Computed values

[a mean-field microkinetic model on RPBE//rev-vdW-DF2 (worse than guessing on published processes)] thermal ALD of TiSi₂ on Si-terminated C54 TiSi₂(111) using TiF₄ followed by SiH₃CH₃, doses: 10 Pa for 2 s then 100 Pa for 10 s, with 5 s purges (remark: this model missed its lab check; some by-products' volatility is assumed; saturation is unsure, as dense layers rebuild the surface; no growth of TiSi2, with solid C favoured; that may be false, as this functional puts deposition too far uphill): net Si growth per cycle (200 °C) = 0.00 atoms/nm², net Ti growth per cycle (200 °C) = 0.00 atoms/nm², net Si growth per cycle (300 °C) = 0.00 atoms/nm², net Ti growth per cycle (300 °C) = 0.00 atoms/nm², net Si growth per cycle (400 °C) = 0.00 atoms/nm², net Ti growth per cycle (400 °C) = 0.00 atoms/nm²